Simulation summary

When the second transition state in the aqueous oxidation of the Ge-Ge bond of GeH(OH)2-GeH3 (a cluster model of germanium) by H2O2 with HF (3 further explicit waters, etchant at 1 mol/L, its parts already together, multistep oxidation; at this point: Ge-F forms) is calculated with ωB97M-V/SMD//B3LYP-D4, the Ge–Ge(leaving group) Wiberg bond index is 0.91, the partial charge on the central Ge from IAO population analysis is 1.00 e, the IAO atomic charge on the departing Ge atom is 0.25 e and the Wiberg bond index of the forming Ge–F bond is 0.18.